DFT results

## Ag3Ba2O6Y (space group P4/mmm), at p = 4 GPa
r2SCAN meta-GGA results
cell volume per atom: 16.4 Å³ per atom

## Al2LaO6Sc (space group P4/mmm)
AM05 results
cell volume per atom: 10.1 Å³ per atom

## Ru3V (space group Pm-3m)
PET-OMat-S (machine-learned potential) results
cell volume per atom: 13.7 Å³ per atom

## Co6TaTi (space group Pmm2), -2% isotropic strain within the (001) plane
DFT (PBEsol) results
cell volume per atom: 11.3 Å³ per atom

## F3Ge3O4P (space group R3)
rev-vdW-DF2 results
cell volume per atom: 15.7 Å³ per atom

## Ga4BN4As (space group R3m)
r2SCAN+rVV10 results
cell volume per atom: 12.6 Å³ per atom

## C12H16CdN2S8 (space group C2/m), +1.6% isotropic strain within the (010) plane
r2SCAN+D3(BJ) results
cell volume per atom: 13.7 Å³ per atom

## Ca4Mn3Zn (space group Pmm2)
SevenNet-0 (machine-learned potential) results
remark: doubtful: it relaxed to a cell whose proportions differ from the given one's by over 8%
cell volume per atom: 27.2 Å³ per atom

## Cu4S3 (space group I41/amd)
PET-OMat-S (machine-learned potential) results
cell volume per atom: 19.4 Å³ per atom

## Mo3Ni2O8 (space group P63mc), +2% [0001] uniaxial strain
DFT (PBEsol) results
remark: doubtful: a label or description may not fit the structure that was computed
cell volume per atom: 11.1 Å³ per atom

## CoV11 (space group Immm)
r2SCAN meta-GGA results
cell volume per atom: 12.9 Å³ per atom

## Al4AuCuZr6 (space group I4/mmm)
HSEsol results
cell volume per atom: 18.4 Å³ per atom